Formula  Space group  System  Theory  Result
ordered In0.6Ga0.4P0.4Sb0.6  R3m, rhombohedral  -  DFT (r2SCAN)  lattice parameter along the a axis 4.332 Å; unit-cell parameter c 53.40 Å; mass density 5.231 g/cm3; average nearest-neighbor distance 2.613 Å; separation of the closest pair of atoms 2.544 Å
KGeF2Cl(010)  P21/m, monoclinic  11.7 Å film  DFT (r2SCAN)  calculated direct band gap 4.083 eV